Computed values

| Compound | Space group | Theory | Alloy formation enthalpy from the Fm-3m parent compounds MnFe2Si and MnFe2Ge [meV per atom] | Poisson's ratio (Hill) | Speed of sound (longitudinal, polycrystalline) [km s⁻¹] | Aggregate shear-wave velocity VS [km s⁻¹] | θD from elastic constants [K] |
|---|---|---|---|---|---|---|---|
| Mn3Fe6SiGe2 | Immm | GGA-PBEsol | 0.063 | 0.367 | 6.370 | 2.923 | 442.6 |